Within HSEsol, cubic NbCoCu4 (F-43m) (ε_biax = -3% in the (001) plane) is found to have an energy relative to the unstrained structure of 25.40 meV/atom and an average in-plane normal stress (+ tensile, − compressive) of -11.96 GPa.

rhombohedral Ti2GaC (R3m) (-2% [1-100] uniaxial strain) was studied in SevenNet-0 (machine-learned potential), where its energy relative to the unstrained structure equals 3.258 meV/atom and its uniaxial normal stress (compression negative) equals -3.770 GPa.

Within PBEsol, monoclinic Ba3Sc2Bi4 (C2/m) (ε_biax = +1.5% in the (100) plane) is found to have an energy relative to the unstrained structure of 2.513 meV/atom and an average in-plane normal stress (+ tensile, − compressive) of 0.756 GPa.

Within MACE-MPA-0 (machine-learned potential), tetragonal TiAu2 (I4/mmm) (sheared by +1.2% between the [100] and [001] axes) is found to have an energy relative to the unstrained structure of 0.559 meV/atom and a σ_shear of 0.868 GPa.

Within vdW-DF-C09, tetragonal NaGaTe2 (P-4m2) (ε_biax = -1% in the (001) plane) is found to have an energy relative to the unstrained structure of 1.229 meV/atom and an average in-plane normal stress (+ tensile, − compressive) of -0.544 GPa.

L12 TiPd3 (Pm-3m) (-2.4% biaxial strain in the (111) plane) was studied in optB88-vdW, where its energy relative to the unstrained structure equals 21.67 meV/atom and its average in-plane normal stress (+ tensile, − compressive) equals -10.22 GPa.

monoclinic C14H4S12 (P2_1) (-0.8% [100] uniaxial strain) was studied in r2SCAN+D3(BJ) (remark: doubtful: the cell isn't fully relaxed), where its energy relative to the unstrained structure equals 0.256 meV/atom and its uniaxial normal stress (compression negative) equals -0.131 GPa.

Within TM, α-tellurium dioxide (P4_12_12) (+2% [001] uniaxial strain) is found to have an energy relative to the unstrained structure of 1.479 meV/atom and a uniaxial normal stress (compression negative) of 1.784 GPa.

Within PBEsol, tetragonal Li2MgSiS4 (I-4) (ε_biax = -1% in the (001) plane) is found to have an energy relative to the unstrained structure of 0.521 meV/atom and an average in-plane normal stress (+ tensile, − compressive) of -0.380 GPa.

Within r2SCAN, orthorhombic CdHg4Se3STe (C222_1) (ε_biax = -1% in the (010) plane) is found to have an energy relative to the unstrained structure of 0.749 meV/atom and an average in-plane normal stress (+ tensile, − compressive) of -0.401 GPa.

Within PET-MAD-S 1.6 (machine-learned potential), CoPt3Al12 (P4/mmm) (-2.25% biaxial strain in the (001) plane) is found to have an energy relative to the unstrained structure of 11.70 meV/atom and an average in-plane normal stress (+ tensile, − compressive) of -6.176 GPa.

Within MACE-MPA-0 (machine-learned potential), rhombohedral Y3Pd2Al7 (R-3m) (+2% [0001] uniaxial strain) is found to have an energy relative to the unstrained structure of 3.145 meV/atom and a uniaxial normal stress (compression negative) of 2.613 GPa.

monoclinic Ti2V2C3 (C2/m) (ε_biax = -2.25% in the (001) plane) was studied in PET-MAD-S 1.6 (machine-learned potential), where its energy relative to the unstrained structure equals 14.11 meV/atom and its average in-plane normal stress (+ tensile, − compressive) equals -9.969 GPa.

orthorhombic W3Mo2 (Fmmm) (-1.5% [001] uniaxial strain) was studied in SevenNet-l3i5 (machine-learned potential), where its energy relative to the unstrained structure equals 2.352 meV/atom and its uniaxial normal stress (compression negative) equals -3.099 GPa.

Within MACE-MPA-0 (machine-learned potential), tetragonal CaFeNiSi2 (I-4m2) (ε_biax = -2% in the (001) plane) is found to have an energy relative to the unstrained structure of 6.714 meV/atom and an average in-plane normal stress (+ tensile, − compressive) of -3.528 GPa.

Within SevenNet-l3i5 (machine-learned potential), tetragonal Fe3Co3Ni (I4mm) (ε_biax = +2.4% in the (110) plane) (remark: doubtful: it relaxed to a cell whose proportions differ from the given one's by over 8%) is found to have an energy relative to the unstrained structure of 12.71 meV/atom and an average in-plane normal stress (+ tensile, − compressive) of 6.987 GPa.

tetragonal RuRh8 (I4/mmm) (ε_biax = +1% in the (001) plane) was studied in GFN1-xTB (tight binding), where its energy relative to the unstrained structure equals 2.970 meV/atom and its average in-plane normal stress (+ tensile, − compressive) equals 2.942 GPa.

hcp ruthenium metal (P6_3/mmc) (ε_biax = +0.8% in the (0001) plane) was studied in EAM (force field), where its energy relative to the unstrained structure equals 2.099 meV/atom and its average in-plane normal stress (+ tensile, − compressive) equals 1.831 GPa.

orthorhombic La4PdAg3 (Pmm2) (ε_biax = +0.75% in the (001) plane) was studied in SevenNet-l3i5 (machine-learned potential), where its energy relative to the unstrained structure equals 0.418 meV/atom and its average in-plane normal stress (+ tensile, − compressive) equals 0.314 GPa.

hexagonal KSrCO3F (P-6m2) (ε_biax = -2% in the (0001) plane) was studied in PBEsol, where its energy relative to the unstrained structure equals 5.878 meV/atom and its average in-plane normal stress (+ tensile, − compressive) equals -2.760 GPa.

Within PET-OMat-S (machine-learned potential), orthorhombic LaCuAg3Si2 (Amm2) ((001) plane strained biaxially by +3%, remaining dimensions unchanged) is found to have an energy relative to the unstrained structure of 18.35 meV/atom and an average in-plane normal stress (+ tensile, − compressive) of 4.894 GPa.

Within PET-OMat-S (machine-learned potential), trigonal B4P3As (P3m1) (sheared by +1.2% between the [11-20] and [1-100] axes) is found to have an energy relative to the unstrained structure of 0.792 meV/atom and a σ_shear of 1.744 GPa.

Within SG4, Li3SeH (Pm-3m) (+1% biaxial strain in the (111) plane) is found to have an energy relative to the unstrained structure of 0.528 meV/atom and an average in-plane normal stress (+ tensile, − compressive) of 1.040 GPa.

Within r2SCAN, tetragonal Ni5CuGa4 (P4/mmm) (ε_biax = -1.6% in the (001) plane) (remark: doubtful) is found to have an energy relative to the unstrained structure of 1.361 meV/atom.